{"formula": "C15 YCo2", "case": "Hf_Y, 1 out of 8", "xc": "PBEsol", "DOS within ~0.4 eV of E_F [states/eV per atom]": 1.268, "electron spin polarization in an energy window around E_F [%]": -38.09, "net spin magnetic moment per cell [μ_B]": 10.2, "maximum local spin moment [μ_B]": 0.804}
{"formula": "La3ZrSb5", "sg": "No. 193", "case": "V_La⁰, 36-atom host supercell", "xc": "LDA", "DOS within ~0.4 eV of E_F [states/eV per atom]": 0.456}
{"formula": "Mg3Al13", "sg": "No. 38", "case": "Mn_Mg (next to 10 Al and 2 Mg), 1 out of 6", "xc": "PBEsol", "DOS within ~0.4 eV of E_F [states/eV per atom]": 0.412, "electron spin polarization in an energy window around E_F [%]": -7.51, "net spin magnetic moment per cell [μ_B]": 2.442, "maximum local spin moment [μ_B]": 2.670}
{"formula": "Mg6FePd5In2", "sg": "No. 12", "case": "mid pair", "xc": "PBEsol", "DOS within ~0.4 eV of E_F [states/eV per atom]": 0.504, "electron spin polarization in an energy window around E_F [%]": -29.51, "net spin magnetic moment per cell [μ_B]": 3.582, "maximum local spin moment [μ_B]": 2.081, "pair interaction energy E_int (negative values indicate attraction) [eV]": 0.103}
{"formula": "YIrZn", "sg": "No. 157", "xc": "HSE06", "DOS within ~0.4 eV of E_F [states/eV per atom]": 0.383}
{"formula": "NaGaTe2", "sg": "No. 12", "xc": "HSE06", "DOS within ~0.4 eV of E_F [states/eV per atom]": 0.211}
{"formula": "TiNi2", "sg": "No. 194", "case": "Co_Ni (site 1 of 2), 1 out of 24", "xc": "r²SCAN", "DOS within ~0.4 eV of E_F [states/eV per atom]": 1.284}
{"formula": "Hf2Ge", "sg": "No. 140", "case": "Mg_Ge, 1 out of 8", "xc": "MS1", "DOS within ~0.4 eV of E_F [states/eV per atom]": 0.540}
{"formula": "Cs2TaBrCl3I2", "sg": "No. 42", "xc": "HSE12s", "remark": "doubtful: a missing or small moment may come from starting with too little spin, or none", "DOS within ~0.4 eV of E_F [states/eV per atom]": 0.330}
{"formula": "Ca4RhAg3", "sg": "No. 166", "case": "Pd_Rh, 1 out of 4", "xc": "HSE06", "DOS within ~0.4 eV of E_F [states/eV per atom]": 0.411}
{"formula": "LaCuPdSb2", "sg": "No. 67", "case": "In_Sb (4-fold site), 1 out of 12", "xc": "PBEsol", "DOS within ~0.4 eV of E_F [states/eV per atom]": 0.414}
{"formula": "NbW3CN3", "sg": "P-6m2", "case": "Ta substituting for W, 1 in 9", "xc": "vdW-DF3-opt1", "DOS within ~0.4 eV of E_F [states/eV per atom]": 0.327}
{"formula": "Pd6Sn2Te", "sg": "No. 189", "case": "Fe_Pd (13-fold site), 1 out of 18", "xc": "HSE06", "DOS within ~0.4 eV of E_F [states/eV per atom]": 0.310, "electron spin polarization in an energy window around E_F [%]": -0.63, "net spin magnetic moment per cell [μ_B]": 2.521, "maximum local spin moment [μ_B]": 3.144}
{"formula": "SrHfZr2N4", "sg": "R3m", "case": "neutral Hf vacancy, 32-atom cell", "xc": "OFR2", "DOS within ~0.4 eV of E_F [states/eV per atom]": 0.188}
{"formula": "Ag6Zn6Sn", "sg": "C2/m", "xc": "OFR2", "DOS within ~0.4 eV of E_F [states/eV per atom]": 0.271}
{"formula": "Hf2NbS3Te3", "sg": "P3m1", "case": "neutral Te vacancy (site 3 of 3), 36-atom cell", "xc": "rVV10", "DOS within ~0.4 eV of E_F [states/eV per atom]": 0.525}
{"formula": "Hf4C3S", "sg": "R-3m", "case": "neutral Hf vacancy (3-fold site), 32-atom cell", "xc": "r²SCAN+D3(BJ)", "DOS within ~0.4 eV of E_F [states/eV per atom]": 0.129}
{"formula": "Ta4Mo2RuCo", "sg": "R-3m", "case": "W substituting for Mo, 1 in 8", "xc": "r²SCAN+rVV10", "DOS within ~0.4 eV of E_F [states/eV per atom]": 0.398, "electron spin polarization in an energy window around E_F [%]": 26.55, "net spin magnetic moment per cell [μ_B]": 5.064, "maximum local spin moment [μ_B]": 1.529}
{"formula": "ZrPt3Se5Te3", "sg": "No. 156", "xc": "rVV10", "DOS within ~0.4 eV of E_F [states/eV per atom]": 0.388}
{"formula": "beta1-Ni3Si", "case": "Be_Si, 1 out of 8", "xc": "PBEsol", "DOS within ~0.4 eV of E_F [states/eV per atom]": 0.772}
{"formula": "Mo7Ni", "sg": "No. 229", "case": "V_Mo⁰ (next to 8 Mo), 32-atom host supercell", "xc": "HSEsol", "remark": "doubtful: the average over energy may be far from the value at the Fermi level itself, and can even change the other way", "DOS within ~0.4 eV of E_F [states/eV per atom]": 0.612}
{"formula": "V3Cu", "sg": "No. 223", "case": "Mo_V, 1 out of 24", "xc": "r²SCAN", "remark": "doubtful", "DOS within ~0.4 eV of E_F [states/eV per atom]": 1.092, "electron spin polarization in an energy window around E_F [%]": 17.02, "net spin magnetic moment per cell [μ_B]": 10.63, "maximum local spin moment [μ_B]": 0.970}
{"formula": "Sr3Ca2Sb3", "sg": "No. 193", "case": "Ba_Ca, 1 out of 8", "xc": "HSE06", "DOS within ~0.4 eV of E_F [states/eV per atom]": 0.239}
{"formula": "In2Se", "sg": "No. 164", "case": "Pb_In, 1 out of 18", "xc": "HSE06", "DOS within ~0.4 eV of E_F [states/eV per atom]": 0.235}
{"formula": "HfPdCu", "sg": "No. 129", "case": "Ag_Pd, 1 out of 8", "xc": "r²SCAN+rVV10", "DOS within ~0.4 eV of E_F [states/eV per atom]": 0.297}
{"formula": "Zr2MoSi2", "sg": "P4/mbm", "case": "Ga substituting for Si, 1 in 12", "xc": "r²SCAN", "DOS within ~0.4 eV of E_F [states/eV per atom]": 0.365}
{"formula": "Ba2Sr4MgIn", "sg": "No. 99", "xc": "r²SCAN+SOC", "DOS within ~0.4 eV of E_F [states/eV per atom]": 0.997}
{"formula": "NiAs-type AlAs", "sg": "No. 194", "case": "Si_As, 1 out of 36", "xc": "PBEsol", "DOS within ~0.4 eV of E_F [states/eV per atom]": 0.256}
{"formula": "Ta3Mo2", "sg": "P4/mmm", "case": "neutral Mo vacancy (site 2 of 2), 40-atom cell", "xc": "r²SCAN+D3(BJ)", "DOS within ~0.4 eV of E_F [states/eV per atom]": 0.859}
{"formula": "TaNb14Rh", "sg": "P4/mmm", "case": "neutral Nb vacancy (site 1 of 5), 32-atom cell", "xc": "r²SCAN", "DOS within ~0.4 eV of E_F [states/eV per atom]": 1.117}
{"formula": "L12 TiPd3", "case": "Sc_Ti, x_Sc = 11.1%", "xc": "HSE06", "remark": "doubtful: the average over energy may be far from the value at the Fermi level itself, and can even change the other way", "DOS within ~0.4 eV of E_F [states/eV per atom]": 0.284}
{"formula": "VIr3", "sg": "No. 221", "case": "Ga_Ir, 1 out of 24", "xc": "r²SCAN+D3(BJ)", "DOS within ~0.4 eV of E_F [states/eV per atom]": 0.622}